At the r²SCAN+rVV10 level, a shorted capacitor of wurtzite AlN (0001) between Cr(111) electrodes (8 cation planes thick, bcc Cr strained to fit the film, abrupt single-domain model, at the interface that the polarization points toward) (remark: not checked against measurements; an electrode reconstructed; the film reconstructed here) shows an areal density of contacts between nitrogen in the film and chromium in the electrode of 5.1 per nm², a shortest N(film)–Cr(electrode) distance of 2.24 Å, an average N–Cr contact length (N in the film, Cr in the electrode) of 2.27 Å, an areal density of contacts between aluminum in the film and chromium in the electrode of 32.6 per nm², a shortest Al(film)–Cr(electrode) distance of 2.44 Å and an average Al–Cr contact length (Al in the film, Cr in the electrode) of 2.71 Å.